DFT results

| formula | space group | case | method | remark | E_surf [J/m^2] |
|---|---|---|---|---|---|
| CaNi2In2 (010) surface | C2/m | 8.0 Å film | PBEsol | - | 1.13 |
| ordered PbSe0.5Te0.5 (100) surface | I41/amd | 12.6 Å film | LDA | doubtful: it includes the strain energy of another functional's geometry | 0.28 |
| Ta2N (11-20) surface | P-31m | 5.3 Å film | r²SCAN | - | 3.34 |
| Sr2LaRh (11-20) surface | R3m | 4.1 Å film | r²SCAN | doubtful: the cells may differ in a second way, such as a distortion that only some of them made, so their differences needn't come from the stated change | 0.42 |
| Hf3Ge2 (101) surface | P4/mbm | 4.9 Å film | SevenNet-l3i5 (machine-learned potential) | - | 1.77 |
| NpFe2Si2 | I4/mmm | (100) surface, 7.8 Å film | r²SCAN | doubtful: the cell isn't fully relaxed | 2.23 |
| Pt8In (100) surface | I4/mmm | 4.2 Å film | r²SCAN+SOC | doubtful: it includes the strain energy of another functional's geometry | 2.16 |
| Pb2O3 (001) surface | Pnma | 8.8 Å film | SevenNet-l3i5 (machine-learned potential) | - | 0.58 |
| Hf2RuSi2 (100) surface | P4/mbm | 9.4 Å film | r²SCAN | - | 2.44 |
| Sr4Pt2Au (10-11) surface | R-3m | 8.8 Å film | SCAN+rVV10 | doubtful: it includes the strain energy of another functional's geometry | 0.68 |
| LaRhIn (10-10) surface | P-62m | 19.6 Å film | PBEsol | - | 1.13 |
| TbAl2Ge2 (11-20) surface | P-3m1 | 8.4 Å film | PBEsol | - | 1.10 |
| ordered Mg0.2Cd0.8Se (100) surface | I-4 | 19.1 Å film | HSE06 | - | 0.64 |
| Sc3NiZn2 (110) surface | P4/mmm | 9.1 Å film | LDA | doubtful: it includes the strain energy of another functional's geometry | 1.52 |
| Pt4Ag | R-3m | (0001) surface, 11.6 Å film | HSE06 | doubtful: it includes the strain energy of another functional's geometry | 1.73 |
| Ni2AuSn2Sb2 | R-3m | (10-11) surface, 3.7 Å film | PBEsol | - | 0.64 |